{"formula": "interstitial O near the interface of SiO2 on the polar faces of Al0.25Ga0.75N", "case": "0.5 Å into the amorphous SiO2 from interface 2, the N face, (000-1), of Al0.25Ga0.75N against SiO2, bonded to 1 Ga + 1 Si at charge +2, bonded to 1 Ga + 1 Si at charge -2", "xc": "TASK", "remark": "one site in one model; a metastable level in HSE06; includes a wider rearrangement of the stack; an unsure charge correction; its depth differs with its charge; the same calculation in HSE06 missed its lab check", "E(-1/-2) − EV, with EV of Al0.25Ga0.75N [eV]": 0.19}
{"formula": "an Al vacancy near the interface of Al2O3 on Al0.25Ga0.75N(0001)", "case": "3.4 Å into the Al0.25Ga0.75N from interface 1, the Ga face, (0001), of Al0.25Ga0.75N against Al2O3, at a site bonded to 4 N", "xc": "HISS", "remark": "one site in one model; the defect moves or rebonds away from this site; a broken-symmetry spin state; the same calculation in HSE06 missed its lab check", "E(+3/+1) − EV, with EV of Al0.25Ga0.75N [eV]": 0.80}